First-principles data

* Ge1 O3 Ti1 (R-3), 2D slab, 2-layer: rev-vdW-DF2 average distance from each atom to its closest neighbor 1.933 angstrom, height difference Δz between the highest and lowest atoms 10.67 angstrom, mean interlayer distance 6.563 angstrom
* Pb1 S2 Sn1 (R-3m), (10-10) slab, thickness t = 6.0 Å: DFT-PBE average distance from each atom to its closest neighbor 2.657 angstrom, slab thickness d between the centres of the outermost atoms 5.419 angstrom, shortest nearest-neighbor distance 2.435 angstrom
* Co1 Ge2 Ir1 Mn2 (P-6m2), (11-20) slab, thickness t = 6.2 Å: DFT-PBEsol average distance from each atom to its closest neighbor 2.462 angstrom, slab thickness d between the centres of the outermost atoms 4.729 angstrom, shortest nearest-neighbor distance 2.339 angstrom
* InCu3O2 (R-3m), (0001) surface, 13.0 Å film: DFT-PBEsol average distance from each atom to its closest neighbor 1.939 angstrom, slab thickness d between the centres of the outermost atoms 10.78 angstrom, shortest nearest-neighbor distance 1.833 angstrom
* wolframite-type ScTaO4, (010) slab, thickness t = 11.4 Å: DFT-PBEsol average distance from each atom to its closest neighbor 1.933 angstrom, slab thickness d between the centres of the outermost atoms 10.07 angstrom, shortest nearest-neighbor distance 1.871 angstrom
* Cu1 Nb1 (P63/mmc), (10-10) slab, thickness t = 13.8 Å: DFT-PBEsol average distance from each atom to its closest neighbor 2.398 angstrom, slab thickness d between the centres of the outermost atoms 11.28 angstrom, shortest nearest-neighbor distance 2.225 angstrom
* Au4 In1 Y1 (F-43m): DFT (LDA) (remark: doubtful) average distance from each atom to its closest neighbor 2.896 angstrom, a-axis length 7.749 angstrom
* C1 N1 Zr2 (C2/m), (010) slab, thickness t = 4.9 Å: DFT-PBE average distance from each atom to its closest neighbor 2.250 angstrom, slab thickness d between the centres of the outermost atoms 3.267 angstrom, shortest nearest-neighbor distance 2.219 angstrom